{"compound": "orthorhombic PtSnSe", "space_group": "Pca21", "method": "r2SCAN", "conduction-band effective mass [m_0]": 0.18}
{"compound": "rhombohedral PbInCl3", "space_group": "R3c", "method": "r2SCAN", "conduction-band effective mass [m_0]": 1.30}
{"compound": "chalcopyrite CdGeAs2", "method": "r2SCAN+rVV10", "conduction-band effective mass [m_0]": 0.03, "measured": "electron mass 0.035 m_e (chalcopyrite, 300 K)"}
{"compound": "HgBr2", "space_group": "P-3m1", "method": "r2SCAN+D4", "conduction-band effective mass [m_0]": 0.29}
{"compound": "LiScPtSn", "space_group": "F-43m", "method": "r2SCAN+rVV10", "conduction-band effective mass [m_0]": 1.45}
{"compound": "SrLu2Po4", "space_group": "P2/m", "method": "r2SCAN+rVV10", "conduction-band effective mass [m_0]": 0.36}
{"compound": "trigonal BaCd2P2", "space_group": "P-3m1", "method": "r2SCAN", "conduction-band effective mass [m_0]": 0.19}
{"compound": "rock-salt LaP", "space_group": "Fm-3m", "method": "r2SCAN", "conduction-band effective mass [m_0]": 0.16}